Q: What does DFT-PBEsol give for Ba4 Cl4 I1 Sb1 (Cm) (remark: doubtful: the cell and its end members may not have kept one structure)?
A: The mixing energy relative to Ba4SbI5 and Ba4SbCl5 in the C2/m structure is -13.71 meV/atom.

Q: What does DFT-PBEsol give for Cd5 S1 Se5 Zn1 (R3)?
A: The formation energy per atom is -0.60 eV atom⁻¹.

Task: estimate the r2SCAN+rVV10 result for Ge1 O6 Si1 Sn2 (R3).
Answer: theoretical direct band gap 3.297 eV

Task: estimate the Tersoff (force field) result for Ge1 Si1 (P3m1).
Answer: volume per atom 21.3 Å³ per atom

Task: estimate the EAM (force field) result for Al1 Co2 Fe1 (Fm-3m) (uniaxial ε_[111] = +1.5%, ε_⊥ = 0).
Answer: lowest zone-center optical phonon frequency (negative if imaginary) 181.1 cm^-1

Task: estimate the WC result for Zr3Au (P4/mmm) (on the lattice of Nb3Au).
Answer: D(E) averaged from about 0.2 eV below to about 0.2 eV above E_F 1.135 states/eV per atom, mean Fermi speed 3.512 10⁵ m/s, direction-averaged Drude plasma frequency 5.501 eV, in-plane Drude plasma frequency 5.792 eV, c-axis Drude plasma frequency 4.867 eV and direction-averaged ρλ 7.507 10⁻¹⁶ Ω m²

Q: What does DFT-PBEsol give for NbNi4Ga (C2/m)?
A: The volume per atom is 12.0 Å³ per atom.

Task: estimate the PET-MAD-S 1.6 (machine-learned potential) result for Al3 In1 Ta2 (Fmmm) (remark: without LO-TO splitting).
Answer: highest Γ-point phonon frequency 334 cm^-1

Task: estimate the DFT-r2SCAN result for Pt4 S4 Si3 Sn1 (P1).
Answer: density ρ 8.956 g/cm3, mean distance to the closest neighbouring atom 2.323 Å, a-axis length 5.855 Å, cell parameter along the b axis 5.901 Å, unit-cell edge length c 5.967 Å and average distance from Si to its 4 nearest neighbors 2.363 Å

Q: What does DFT-r2SCAN give for Ba3 Br2 H6 Sr1 (Cm) (remark: doubtful)?
A: The electron effective mass m* is 0.54 m0.

Task: estimate the DFT-HSE06 result for Al2S2Se (Cc) (on the lattice of Ga2S2Se).
Answer: theoretical direct band gap 3.925 eV

Q: What does SevenNet-0 (machine-learned potential) give for V6RuPd (Pm-3)?
A: The polycrystalline shear modulus in the Voigt-Reuss-Hill approximation is 27.91 GPa, the E_VRH is 80.03 GPa, the elastic constant C11 is 217.7 GPa, the elastic constant C12 is 192.7 GPa, the elastic constant C44 is 47.37 GPa and the Poisson's ratio (Voigt–Reuss–Hill average) is 0.434.